Pd in place of one Si atom 1.5 Å below the Si-terminated IrSi(011) surface, axes b < a < c by RPBE on rescaled rev-vdW-DF2 geometries (remark: the same calculation in rev-vdW-DF2 missed its lab check on pure metals; a whole plane shifted sideways, so it may depend on the slab's size; reference state: a whole plane shifted sideways, so it may depend on the slab's size) → segregation energy (from the like site 4.5 Å deep, negative if this site is favored) -0.41 eV
W_Al in NiAl(100) (Al-terminated, top-plane site) by BEEF-vdW on rescaled rev-vdW-DF2 geometries (remark: the same calculation in rev-vdW-DF2 missed its lab check on pure metals) → segregation energy (from the like site 5.7 Å deep, negative if this site is favored) 0.10 eV